Computed values

With r2SCAN+rVV10, we obtain for an unsupported (111) nanosheet comprising 5 cationic layers of orthorhombic Pca21-HfO2 (polar axis c, with 1 × (O²⁻ added on the positive face and O²⁻ taken off on the negative face) per 45 Å² cell) (remark: the same calculation in HSE06 missed its lab check; the k-mesh can miss a band edge) a bulk-referenced IP on the positive side of the polarization of 6.86 eV and an ionisation potential from the bulk valence band maximum at the negatively polarised face of 6.01 eV.